DFT results

r2SCAN+rVV10 run on film of P-3m1 PtSe₂(0001) on Fm-3m Cu(111) finished: work of interfacial separation = 1.34 J m-2, shortest interatomic distance across the interface = 2.34 Å, contact potential difference V_CPD = 0.0526 eV
r2SCAN+rVV10 run on film of P6₃/mmc C(0001) on Fm-3m MgO(100) finished: shortest interatomic distance across the interface = 3.29 Å, interfacial dipole energy = -0.341 eV
r2SCAN+rVV10 run on film of C2/m Ni₃Sn₄(001) on Pn-3m SiC₂N₄(100), coincidence cell 2 finished: shortest interatomic distance across the interface = 1.81 Å, interfacial dipole energy = -2.80 eV
r2SCAN+rVV10 with HSE06 band edges run on Au(001)/MgF₂(110) interface finished: Φ_Bn = 3.35 eV
r2SCAN+rVV10 run on P63/mmc MoS2(0001) on P42/mnm SnO2(100), fit 2 finished: work of interfacial separation = 0.323 J m-2, shortest interatomic distance across the interface = 3.00 Å, interfacial dipole energy = -0.598 eV
r2SCAN+rVV10 run on film of Fm-3m TiN(100) on R-3m Bi₂Te₂Se(0001) (remark: this method failed a lab check: work of separation) finished: work of interfacial separation = 0.576 J m-2
r2SCAN+rVV10 run on film of P-6m2 TaN(10-10) on I4/mmm Ba₃In₂O₆(001) (remark: this method failed a lab check: work of separation) finished: work of interfacial separation = 1.10 J m-2
r2SCAN run on cubic BaSr₇Ti₈O₂₄ (Pm-3m) finished: bulk modulus B = 188 GPa